Calculated properties

Crystal, System, Theory, Remark, Shortest bond length Ir-Ir [Å], Longest bond length Ir-Ir [Å], Bond length Ir-C (to the adsorbate) [Å], Bond length Ir-Mo (to the adsorbate) [Å]
Ir(111)-(2×2) with 0.25 ML of O in fcc sites, "surface Ir atom (bonded to 9 Ir, and to C and Mo of the adsorbate; 1.0 Å below the adsorbate-free surface's top heavy atom; one of 3 alike) beside reacted Mo(CO)6 (split into C5MoO5 (on Ir and O) and CO (on Ir)), coverage 0.98 × 10¹⁴ cm⁻²", r2SCAN+rVV10, other products may be lower, 2.66, 2.95, 2.07, 2.79